Simulation summary

Crystal	Space group	System	Functional	Remark	Result
H_i point defect near the interface of a-Y2O3 on a-SiO2	-	3.8 Å into the amorphous Y2O3 from interface 1, bonded to 1 O at charge +2, bonded to 3 Y at charge -1	HSE06	one site in one model; its depth differs with its charge	net spin magnetic moment in charge state -1 0.00 μB; d_min of the H atom (bond to Y, q = -1) 2.242 Å; intrinsic atomic orbital charge, H atom, q = -1 -0.34 e
RuAl	Pm-3m	Rh migration by the vacancy mechanism, on Al's site, paired with a vacancy of Al, rich limits set by the pure elements or spontaneous vacancies, ignoring other compounds	PBEsol on r2SCAN geometries	the same calculation in r2SCAN missed its lab check; a lower, disordered structure isn't counted; an upper bound; the vacancy wasn't relaxed in its final electronic state; diffusion in real samples may be far faster	Ru-rich activation energy for diffusion via equilibrium vacancies 5.60 eV; Al-rich activation energy for diffusion via equilibrium vacancies 6.86 eV
interstitial Co in amorphous LaAlO3	-	charge 0, mean over cells	HSE06 on r2SCAN geometries	not checked against measurements; a learned potential made the glass	overall barrier to travel 10 Å from the most stable position 1.60 eV
monoclinic gallium sesquioxide	-	(Mg(Ga) + Ge(Ga)) complex, charge +1, spin 1/2, on the Ga site with 4 O at a mean 1.84 Å and the Ga site with 6 O at a mean 2.00 Å, about C1 symmetry, nucleus: Ga with 4 O at 1.82 to 1.90 Å, 1.9 Å from the atom with the most spin, the higher in isotropic coupling's size of 2 such	r2SCAN on HSE06 geometries	-	⁶⁹Ga quadrupole coupling constant 26.7 MHz; Voronoi spin population of the atom -0.005 electrons
amorphous InZnO_x (In/Zn = 1/1)	-	Zn atom (with a share of the trapped electrons; neighbours O at 1.94 and 1.99 Å; H at 1.88 Å; nearest metal Zn at 2.76 Å; 1.88 Å from the defect) at an O vacancy holding one H (charge -1; as H on metal; the missing O was bonded to 1 In and 2 Zn; nearest metals Zn at 1.8 Å, In at 2.4 Å, Zn at 2.4 Å, In at 3.4 Å and Zn at 3.7 Å)	r²SCAN	a learned potential made the glass; it may ionize in a larger cell; metals trap two of the electrons, and in HSE06 such forms are almost never as stable as charge +1	n_s(defect) − n_s(no defect) within the same atom's sphere 0.06
deposition of one formula unit of solid MoSi2 from one MoCl5(g) and 9/2 SiH4(g), releasing 5/2 SiCl2(g) and 9 H2(g)	-	-	ωB97M-V with measured sublimation enthalpies and rev-vdW-DF2's formation energy of the solid	this method missed its lab check	reaction enthalpy ΔH at T = 298 K -3.20 eV
copper substituted for rhodium at the coincidence interface of RhAl(110) and oxygen-terminated alpha-quartz SiO2(0001)	-	one solute atom per 1.25 nm², matched at 10:6 surface cells, rotated by 0°, SiO2 strained by 0.9% and -1.1%	r²SCAN	not checked against measurements; an idealized interface, with no sites tried inside the SiO2; the partner has distorted	E_seg at the most stable segregation site, relative to a substitutional site in bulk RhAl (negative if bound) -2.85 eV
polar orthorhombic (Pca21) ZrO2 with Mg on 6.25% of the cation sites and Ta on 12.5% of the cation sites	-	stress-free, one quasi-random Zr26Ta4Mg2O64 cell, single domain, axis 1 the long one and 3 along the polarization as counted from fluorite	r2SCAN+rVV10	not checked against measurements	piezoelectric coefficient d33 -2.7 pm/V; piezoelectric coefficient d31 -4.5 pm/V; piezoelectric coefficient d32 -2.8 pm/V; piezoelectric coefficient d15 -3.6 pm/V; piezoelectric coefficient d24 8.8 pm/V; d33,f (clamped film, along c) -4.74 pm/V
molybdenum	Im-3m, no. 229	O–O interstitial–interstitial complex, 108-site supercell, 2.53 Å apart, sharing 1 host neighbour, each O beside 5 Mo	PBEsol on rescaled r2SCAN geometries	not checked against measurements; the interaction reaches far, so further shells and periodic images may matter	binding energy of the complex (positive if association is favoured) 0.589 eV
layered hexagonal ZnO with its layers held flat and Se on 4.17% of the anion sites	-	stress-free, Zn48O46Se2 cell	r²SCAN	not checked against measurements	lattice constant a 3.435 Å; cell length c 4.596 Å
gaseous TiCl4(py)	-	name: tetrachloro(pyridine)titanium	binary-encounter-Bethe (BEB) theory on G0W0 levels//ωB97X-D3(BJ)	not checked against measurements	total electron impact ionisation cross-section at 12 eV 0.786 Å²; total electron impact ionisation cross-section at 15 eV 4.73 Å²; total electron impact ionisation cross-section at 20 eV 11.8 Å²; total electron impact ionisation cross-section at 30 eV 21.4 Å²; total electron impact ionisation cross-section at 50 eV 29.0 Å²; total electron impact ionisation cross-section at 70 eV 30.5 Å²
gaseous SiH3(NsBu2)	-	name: (di-sec-butylamino)silane (DSBAS)	G0W0@ωB97X-D3(BJ)//ωB97X-D3(BJ)	-	IE of occupied level 13, numbered from the top with degenerate levels merged 16.4 eV; IE of occupied level 14, numbered from the top with degenerate levels merged 17.3 eV; IE of occupied level 15, numbered from the top with degenerate levels merged 18.8 eV; IE of occupied level 16, numbered from the top with degenerate levels merged 19.5 eV